DFT results

compound; case; method; remark; surface reaction energy for HCl on the bare film, per O swapped for 2 Cl with H₂O eliminated (negative if downhill) [eV]
vacuum-separated Hf₀.₅Zr₀.₅O₂ (100) slab containing 6 cation planes and constructed from the non-centrosymmetric orthorhombic structure (space group Pca2_1); polar c axis, alternating Hf/Zr planes, 1 × (O → 2 Cl) per 26 Å² surface cell on each side; r2SCAN on r2SCAN+rVV10 geometries; "not checked against measurements; the bare film is only metastable"; -0.837